DFT results

| crystal | symmetry | functional | volume [Å³ per atom] |
|---|---|---|---|
| Ge2ZrSiO6 | Pmm2 | PET-MAD-S 1.6 (machine-learned potential) | 12 |